crystal	case	method	remark	diameter of the largest gap after removing the most weakly bound molecule [angstrom]	vdW surface coverage fraction	diameter of the widest gap between adsorbed molecules [angstrom]	average layer height above the surface, taken at the molecules' uppermost atoms [angstrom]
amorphous Si3N4 with 4.3 NH2 and 4.3 NH per nm²	full inhibitor layer of CF3COOH (bound by CF3COOH + NH2* → C2O2F3* + NH3), 1.16 nm² cell, 3.4 molecules per nm²	r²SCAN+rVV10	one patch of a glass that a learned potential made; the slab has a lower form	5.1	0.69	2.9	3.2
a-SiO₂ (4.1 OH/nm²)	full inhibitor layer of (3-aminopropyl)triethoxysilane (bound by APTES + H* → SiC7H18NO2* + C2H6O), 1.45 nm² cell, 1.4 molecules per nm²	r²SCAN+rVV10	one patch of a glass that a learned potential made; the slab has a lower form	7.3	0.75	3.0	4.1